Relaxed structures from a DFT study of an O vacancy near the interface of orthorhombic Hf0.5Zr0.5O2(100) on amorphous Al2O3

They can include metastable forms and reference structures, such as a clean host or a free molecule. Learned potentials proposed many of the starting structures, and made any amorphous part.

A periodic cell (Al54Hf25O180Zr25, charge -1, net moment 1 μB), relaxed in HSE06:
284
Lattice="11.3069 0 0 0.0483 11.343 0 0 0 24.4208" pbc="T T T"
O 6.205 1.612 0.097
O 7.115 3.98 0.061
O 3.623 8.18 0.119
O 7.552 8.668 0.095
O 4.476 10.79 0.079
O 1.388 3.398 0.17
O 4.707 4.509 0.238
O 8.642 6.108 0.184
O 10.079 10.072 0.39
O 8.956 2.196 0.47
O 11.146 6.464 0.509
O 1.803 11 0.505
Zr 6.407 11.13 0.948
Zr 1.919 1.642 1.135
Zr 4.153 6.399 1.065
Zr 8.87 4.259 1.161
Zr 11.108 8.313 1.232
Hf 1.087 5.075 1.423
Hf 5.543 3.057 1.472
Hf 7.564 7.229 1.515
Hf 3.251 9.751 1.457
Hf 9.867 0.633 1.55
O 3.782 1.858 1.791
O 8.154 10.983 1.941
O 10.653 4.071 2.072
O 1.54 8.634 2.071
O 5.917 6.247 2.274
O 9.458 7.94 2.419
O 5.092 10.236 2.432
O 0.416 1.173 2.481
O 2.8 5.673 2.526
O 7.306 3.441 2.565
O 6.054 1.246 2.71
O 3.854 8.03 2.742
O 1.628 3.438 2.802
O 8.362 5.692 2.813
O 10.548 10.329 2.876
O 0.381 6.448 3.087
O 7.113 8.591 3.077
O 2.648 10.997 3.086
O 9.399 1.817 3.188
O 4.884 3.994 3.21
Zr 4.354 0.656 3.731
Zr 8.797 9.682 3.721
Zr 11.148 2.922 3.788
Zr 2.115 7.458 3.793
Zr 6.592 5.152 3.883
Hf 7.57 1.87 4.088
Hf 3.085 4.115 4.133
Hf 9.894 6.394 4.088
Hf 5.35 8.667 4.082
Hf 0.807 10.932 4.099
O 3.22 2.067 4.63
O 7.766 11.162 4.612
O 10.027 4.378 4.67
O 0.979 8.9 4.652
O 5.511 6.65 4.786
O 4.709 10.401 5.045
O 0.167 1.318 5.111
O 2.431 5.861 5.132
O 9.235 8.128 5.087
O 6.951 3.559 5.186
O 5.829 1.312 5.383
O 1.337 3.578 5.422
O 8.083 5.858 5.415
O 3.574 8.146 5.38
O 10.412 10.4 5.448
O 8.881 2.079 5.809
O 4.4 4.363 5.846
O 11.153 6.606 5.799
O 6.679 8.907 5.753
O 2.121 11.14 5.806
Zr 1.975 1.821 6.423
Zr 8.747 4.115 6.44
Zr 4.213 6.416 6.428
Zr 11.03 8.66 6.412
Zr 6.523 10.918 6.406
Hf 9.998 0.659 6.725
Hf 0.962 5.168 6.747
Hf 7.782 7.475 6.743
Hf 3.254 9.735 6.734
Hf 5.505 2.888 6.769
O 3.785 1.779 7.307
O 10.582 4.036 7.321
O 1.537 8.61 7.313
O 8.348 10.913 7.301
O 5.994 6.544 7.5
O 4.983 10.349 7.649
O 0.473 1.147 7.721
O 2.739 5.689 7.722
O 9.544 7.977 7.75
O 7.277 3.443 7.761
O 8.426 5.719 7.996
O 3.889 7.996 8.005
O 10.664 10.228 8.033
O 6.163 1.18 8.055
O 1.621 3.428 8.068
O 0.388 6.331 8.447
O 7.207 8.722 8.358
O 9.426 1.81 8.482
O 4.926 3.995 8.485
O 2.679 10.836 8.492
Zr 2.157 7.384 9.025
Zr 4.41 0.537 9.055
Zr 11.144 2.868 9.065
Zr 6.607 5.195 9.106
Zr 8.86 9.757 9.063
Hf 0.844 10.806 9.315
Hf 7.618 1.871 9.427
Hf 3.142 4.02 9.387
Hf 9.889 6.396 9.35
Hf 5.536 8.091 9.353
O 3.228 1.959 9.941
O 0.98 8.799 9.942
O 10.146 4.383 10.026
O 7.755 11.191 9.996
O 0.217 1.188 10.29
O 2.362 5.713 10.276
O 7.042 3.587 10.388
O 9.285 8.127 10.391
O 8.134 5.831 10.584
O 3.652 7.995 10.642
O 4.678 10.441 10.614
O 10.335 10.428 10.641
O 5.795 1.359 10.703
O 1.329 3.444 10.73
O 6.742 8.857 10.955
O 8.934 2.03 11.169
O 4.35 4.187 11.245
O 11.099 6.63 11.18
O 2.071 10.899 11.205
Zr 1.9 1.539 11.524
Zr 6.486 10.827 11.649
Zr 8.65 4.134 11.684
Zr 4.067 6.2 11.664
Zr 11.064 8.749 11.652
Hf 0.778 5.052 11.838
Hf 7.863 7.396 11.919
Hf 3.426 9.516 12.069
Hf 10.015 0.594 12.176
Hf 5.348 2.686 12.22
O 5.886 6.801 12.272
O 10.47 4.122 12.678
O 2.297 5.905 12.748
O 8.442 10.665 12.701
O 3.426 1.96 12.772
O 1.502 8.518 12.781
O 0.395 1.628 12.923
O 7.108 3.351 12.982
O 8.313 5.698 13.106
O 9.673 8.075 13.121
O 11.115 10.338 13.125
O 6.08 0.868 13.191
O 5.223 9.727 13.199
O 3.805 7.673 13.429
O 7.382 8.222 13.799
O 9.442 1.968 13.919
Al 5.616 7.799 13.856
O 2.892 10.418 13.872
Al 10.986 2.967 13.95
O 1.374 3.839 13.963
Al 2.093 7.157 14.044
O 4.403 3.801 14.147
Al 8.665 9.483 14.052
Al 2.899 2.878 14.202
Al 1.221 9.904 14.17
Al 7.934 2.715 14.375
O 0.3 6.373 14.502
Al 7.671 5.737 14.74
Al 10.161 7.344 14.732
Al 6.405 0.294 14.814
O 5.921 6.075 14.765
Al 4.226 9.918 14.984
Al 4.467 5.178 15.197
O 1.583 8.425 15.283
O 7.778 10.516 15.254
O 8.078 4.134 15.424
Al 0.957 4.957 15.407
O 2.752 5.819 15.373
O 10.018 9.036 15.404
O 7.01 1.772 15.481
O 5.275 8.494 15.486
O 2.403 2.041 15.562
O 10.796 3.865 15.599
O 0.786 10.955 15.628
O 8.907 6.592 15.738
O 5.081 11.287 15.797
Al 1.679 0.861 16.507
O 3.248 9.919 16.511
Al 11.021 9.942 16.567
Al 9.36 3.987 16.656
Al 2.211 8.631 16.938
Al 8.225 10.285 16.945
O 4.449 4.898 16.953
Al 6.124 8.135 16.988
Al 7.327 1.967 17.177
O 1.164 5.216 17.232
O 9.078 2.318 17.265
O 7.857 8.618 17.335
O 6.65 6.449 17.426
O 9.828 10.894 17.429
Al 2.917 5.658 17.466
Al 4.351 10.977 17.479
O 0.487 1.373 17.741
Al 8.556 6.869 17.665
O 7.322 0.277 17.755
O 3.078 7.376 17.779
O 0.715 9.153 17.804
O 2.79 0.59 17.866
O 6.448 3.213 17.869
Al 5.943 4.847 17.905
O 5.344 9.399 17.927
O 8.982 5.07 17.994
Al 10.125 1.198 18.171
O 10.326 7.137 18.266
Al 0.212 5.839 18.6
O 5.068 0.298 18.985
Al 1.645 1.065 19.172
O 3.101 5.334 19.299
Al 0.042 8.327 19.304
Al 6.891 0.092 19.465
O 1.207 6.986 19.496
Al 4.993 9.2 19.61
O 5.865 4.926 19.674
O 7.977 6.798 19.73
O 10.178 2.078 19.754
O 1.666 2.823 19.75
O 10.843 4.711 19.772
Al 3.049 7.231 19.757
O 3.219 9.186 19.842
O 4.986 7.463 19.87
Al 9.035 5.129 19.959
O 0.527 11.176 19.985
O 8.741 0.144 20.065
O 9.833 8.893 20.139
Al 3.038 3.872 20.247
O 4.439 2.829 20.34
O 8.119 3.686 20.317
Al 6.305 6.449 20.348
Al 4.445 1.071 20.431
O 6.792 1.626 20.353
Al 0.064 3.172 20.4
O 6.392 10.011 20.359
O 2.765 0.53 20.507
Al 6.271 3.373 20.491
Al 8.583 1.952 20.634
Al 2.055 10.228 20.746
Al 10.24 10.584 20.665
O 0.824 8.931 20.973
Al 8.907 7.691 21.148
O 9.321 5.985 21.569
O 3.038 7.168 21.814
O 2.496 4.292 21.938
O 4.994 0.296 21.958
O 7.742 8.708 22.033
O 0.197 2.753 22.115
O 6.412 6.257 22.087
Al 6.311 10.296 22.112
O 6.237 3.525 22.299
O 8.731 2.062 22.4
O 0.469 6.355 22.448
Al 0.27 8.113 22.414
O 2.784 10.088 22.414
O 10.291 10.557 22.418
O 5.299 8.886 22.567
Al 2.127 5.902 22.654
Al 3.595 8.549 22.809
Al 1.77 2.979 22.917
O 9.865 7.981 22.895
Al 3.629 0.143 23.093
Al 6.6 7.78 23.12
Al 10.063 6 23.3
O 2.715 1.601 23.378
Al 7.31 2.508 23.419
Al 10.172 2.474 23.42
Al 6.056 4.988 23.419
Al 8.842 9.579 23.412
O 7.415 10.862 23.396
O 10.034 4.226 23.781
O 0.809 8.939 23.836
Al 0.234 10.677 23.828
O 11.12 1.098 24.232
O 2.432 5.833 24.379
O 5.938 6.686 24.351

A periodic cell (Al54Hf25O180Zr25, charge -2), relaxed in HSE06:
284
Lattice="11.3069 0 0 0.0483 11.343 0 0 0 24.4208" pbc="T T T"
O 6.202 1.617 0.095
O 7.117 3.984 0.063
O 3.624 8.18 0.12
O 7.562 8.657 0.087
O 4.475 10.792 0.073
O 1.387 3.397 0.166
O 4.707 4.51 0.237
O 8.645 6.105 0.182
O 10.083 10.063 0.394
O 8.947 2.195 0.462
O 11.149 6.459 0.502
O 1.802 11.003 0.501
Zr 6.404 11.14 0.955
Zr 1.923 1.644 1.139
Zr 4.157 6.403 1.071
Zr 8.871 4.259 1.167
Zr 11.113 8.302 1.24
Hf 1.092 5.075 1.428
Hf 5.545 3.062 1.478
Hf 7.568 7.228 1.516
Hf 3.254 9.756 1.458
Hf 9.867 0.634 1.555
O 3.786 1.864 1.783
O 8.154 10.987 1.931
O 10.659 4.07 2.064
O 1.543 8.643 2.072
O 5.922 6.247 2.271
O 9.459 7.942 2.418
O 5.095 10.242 2.425
O 0.42 1.177 2.479
O 2.804 5.678 2.529
O 7.31 3.445 2.567
O 6.057 1.252 2.711
O 3.858 8.032 2.732
O 1.633 3.445 2.801
O 8.367 5.694 2.809
O 10.542 10.341 2.882
O 0.381 6.461 3.074
O 7.114 8.596 3.063
O 2.652 11.006 3.078
O 9.4 1.826 3.18
O 4.888 3.999 3.209
Zr 4.361 0.66 3.74
Zr 8.795 9.682 3.729
Zr 11.152 2.93 3.793
Zr 2.121 7.465 3.799
Zr 6.597 5.159 3.891
Hf 7.577 1.875 4.101
Hf 3.092 4.125 4.144
Hf 9.895 6.404 4.095
Hf 5.354 8.668 4.08
Hf 0.811 10.94 4.103
O 3.226 2.075 4.621
O 0.98 8.907 4.649
O 7.774 11.168 4.605
O 10.034 4.389 4.664
O 5.504 6.652 4.776
O 4.715 10.402 5.031
O 0.173 1.329 5.106
O 2.432 5.871 5.136
O 9.244 8.14 5.086
O 6.957 3.568 5.191
O 5.842 1.31 5.386
O 1.342 3.588 5.416
O 8.085 5.873 5.407
O 3.575 8.155 5.365
O 10.425 10.411 5.454
O 6.688 8.906 5.729
O 8.898 2.09 5.796
O 4.401 4.365 5.85
O 11.157 6.615 5.791
O 2.129 11.152 5.795
Zr 1.987 1.835 6.425
Zr 4.221 6.429 6.442
Zr 11.027 8.668 6.418
Zr 6.531 10.907 6.419
Zr 8.749 4.13 6.451
Hf 10.01 0.678 6.73
Hf 3.256 9.742 6.729
Hf 5.522 2.893 6.784
Hf 0.964 5.178 6.754
Hf 7.767 7.475 6.776
O 3.792 1.782 7.295
O 10.592 4.041 7.32
O 1.539 8.625 7.307
O 8.362 10.947 7.289
O 6.009 6.527 7.484
O 4.962 10.394 7.62
O 0.491 1.153 7.716
O 2.745 5.69 7.725
O 7.31 3.42 7.764
O 9.529 7.994 7.753
O 8.448 5.713 7.979
O 3.907 8.014 7.975
O 10.662 10.238 8.034
O 6.171 1.181 8.059
O 1.64 3.44 8.057
O 7.162 8.821 8.306
O 0.39 6.363 8.425
O 9.445 1.821 8.488
O 4.956 3.955 8.492
O 2.678 10.838 8.495
Zr 2.187 7.406 9.01
Zr 4.408 0.551 9.053
Zr 11.177 2.867 9.063
Zr 8.844 9.784 9.053
Zr 6.595 5.247 9.159
Hf 9.886 6.419 9.334
Hf 0.847 10.805 9.321
Hf 7.618 1.902 9.42
Hf 3.176 4.058 9.383
Hf 5.584 8.04 9.383
O 3.241 1.968 9.932
O 0.978 8.804 9.939
O 7.756 11.215 9.997
O 10.265 4.41 10.057
O 0.224 1.192 10.29
O 2.304 5.731 10.27
O 7.044 3.596 10.417
O 9.244 8.147 10.366
O 8.231 5.756 10.593
O 3.645 8.016 10.635
O 10.325 10.44 10.64
O 5.811 1.381 10.7
O 1.361 3.431 10.715
O 4.638 10.516 10.663
O 6.699 8.904 10.955
O 11.073 6.681 11.149
O 8.957 2.044 11.166
O 2.044 10.899 11.213
O 4.322 4.189 11.261
Zr 1.916 1.55 11.521
Zr 11.038 8.76 11.647
Zr 6.479 10.854 11.642
Zr 8.676 4.11 11.715
Hf 0.732 5.074 11.725
Zr 3.998 6.197 11.657
Hf 7.785 7.354 11.823
Hf 3.412 9.527 12.062
Hf 10.026 0.6 12.173
Hf 5.353 2.699 12.213
O 5.837 6.783 12.246
O 10.516 4.145 12.704
O 8.437 10.686 12.701
O 3.438 1.957 12.77
O 2.217 5.864 12.754
O 1.473 8.513 12.784
O 0.401 1.643 12.919
O 7.11 3.345 12.993
O 8.3 5.695 13.1
O 9.67 8.077 13.118
O 11.105 10.35 13.129
O 6.065 0.873 13.197
O 5.201 9.72 13.217
O 3.773 7.648 13.415
O 7.359 8.205 13.747
Al 5.593 7.797 13.837
O 9.449 1.998 13.923
O 2.876 10.413 13.87
Al 11.008 2.976 13.972
Al 2.059 7.141 14.04
Al 8.641 9.46 14.014
O 1.405 3.752 14.13
Al 2.936 2.815 14.25
O 4.409 3.788 14.167
Al 1.209 9.893 14.162
Al 7.93 2.717 14.388
O 0.285 6.375 14.548
Al 7.65 5.745 14.722
Al 10.137 7.336 14.722
Al 6.405 0.281 14.807
O 5.904 6.081 14.755
Al 4.221 9.922 14.97
Al 4.455 5.18 15.193
O 7.769 10.492 15.241
O 1.577 8.423 15.283
O 8.037 4.142 15.435
Al 0.944 4.955 15.434
O 2.751 5.836 15.389
O 9.995 9.022 15.412
O 7.023 1.75 15.485
O 5.256 8.482 15.481
O 2.575 1.864 15.574
O 10.758 3.891 15.623
O 0.772 10.935 15.628
O 8.882 6.59 15.74
O 5.099 11.264 15.809
Al 1.722 0.781 16.518
O 3.234 9.931 16.5
Al 11.011 9.918 16.56
Al 9.324 4.004 16.657
Al 2.209 8.63 16.929
Al 8.23 10.276 16.927
O 4.448 4.896 16.954
Al 6.113 8.131 16.979
Al 7.322 1.953 17.181
O 9.071 2.324 17.259
O 1.172 5.202 17.252
O 7.846 8.616 17.339
O 6.637 6.45 17.431
O 9.831 10.895 17.423
Al 2.921 5.665 17.46
Al 4.358 10.962 17.481
O 0.514 1.368 17.723
Al 8.542 6.869 17.661
O 7.332 0.263 17.76
O 3.07 7.382 17.788
O 0.71 9.143 17.805
O 2.788 0.533 17.918
O 6.443 3.201 17.869
Al 5.944 4.839 17.901
O 5.327 9.384 17.929
O 8.948 5.072 18.005
Al 10.147 1.21 18.127
O 10.322 7.122 18.271
Al 0.214 5.831 18.607
O 5.076 0.294 18.985
Al 1.643 1.057 19.184
O 3.104 5.332 19.301
Al 0.041 8.319 19.304
Al 6.896 0.08 19.47
O 1.202 6.978 19.507
Al 4.989 9.189 19.615
O 10.177 2.055 19.734
O 5.873 4.919 19.673
O 7.971 6.802 19.734
O 1.662 2.819 19.751
O 10.833 4.696 19.765
Al 3.045 7.226 19.762
O 4.979 7.453 19.877
O 3.218 9.181 19.853
Al 9.027 5.126 19.956
O 0.528 11.172 19.993
O 8.723 0.125 20.103
O 9.834 8.889 20.137
Al 3.036 3.869 20.246
O 6.79 1.622 20.348
O 4.438 2.826 20.34
O 8.125 3.675 20.318
Al 6.302 6.444 20.348
Al 4.446 1.065 20.429
Al 0.055 3.157 20.392
O 6.386 9.999 20.359
O 2.763 0.533 20.531
Al 6.274 3.367 20.494
Al 8.582 1.937 20.631
Al 10.238 10.579 20.67
Al 2.055 10.225 20.753
O 0.824 8.927 20.974
Al 8.907 7.688 21.148
O 9.323 5.981 21.564
O 3.038 7.163 21.818
O 2.493 4.288 21.937
O 4.999 0.29 21.956
O 7.743 8.708 22.03
O 0.193 2.744 22.108
O 6.413 6.252 22.087
Al 6.316 10.29 22.113
O 6.243 3.522 22.301
O 8.733 2.058 22.396
O 0.47 6.35 22.446
Al 0.271 8.109 22.416
O 2.785 10.082 22.419
O 10.297 10.55 22.422
O 5.301 8.881 22.567
Al 2.127 5.897 22.658
Al 3.598 8.545 22.812
Al 1.765 2.974 22.915
O 9.865 7.975 22.888
Al 3.629 0.143 23.088
Al 6.605 7.777 23.119
Al 10.063 5.995 23.299
O 2.715 1.601 23.375
Al 7.321 2.508 23.428
Al 10.17 2.47 23.419
Al 6.056 4.986 23.422
Al 8.845 9.576 23.416
O 7.417 10.858 23.398
O 10.033 4.222 23.776
O 0.81 8.932 23.838
Al 0.235 10.672 23.836
O 11.114 1.096 24.232
O 5.938 6.686 24.348
O 2.434 5.832 24.381
